First-principles data

When ZrSeTe (#71) (at 4.5 GPa) is calculated with rVV10, the calculated band gap is 0.0 eV.
We ran DFT (PBEsol) on YLu2TaO7 (Cmcm) (+2.25% biaxial strain in the (001) plane, other dimensions held) and found that its calculated band gap is 3.2 eV.
We ran HSE06 hybrid DFT on Zr$_2$Ga$_3$ (#63) and found that its calculated band gap is 0.0 eV.
We ran M06-SX on Cd$_2$Hg$_2$Zn$_4$SeS$_7$ (#6) (+4.5% shear strain between [010] and [001]) and found that its calculated band gap is 1.8 eV.
When FePd5Sb (P4/mmm) (-2.25% uniaxial strain along [110]) is calculated with mBEEF, the calculated band gap is 0.0 eV.
When Cr2Ir (Fd-3m) is calculated with r2SCAN+rVV10, the calculated band gap is 0.0 eV.
We ran PBEsol+DMFT on MnRu2Li (R-3m) (at 12 GPa) and found that its calculated band gap is 0.0 eV.
When La$_3$S$_4$ (#220) is calculated with HISS, the calculated band gap is 0.0 eV.
When unstrained Mg2Ge (Fm-3m) is measured, the band gap is 0.55 eV (polycrystal, thermal gap, extrapolated to 0 K). We ran vdW-DF2 on antifluorite Mg2Ge (Fm-3m) (-1% biaxial strain in the (111) plane) and found that its calculated band gap is 0.3 eV.
We ran HSE06+D3(BJ) on EuOI (P4/nmm) (remark: doubtful) and found that its calculated band gap is 1.3 eV.
When NbMoCu$_3$Al$_3$ (#25) (+2.4% uniaxial strain along [001], other dimensions held) is calculated with DFT-LDA, the calculated band gap is 0.0 eV.
We ran HSE06 hybrid DFT on CdBi$_2$O$_6$ (#162) and found that its calculated band gap is 1.3 eV.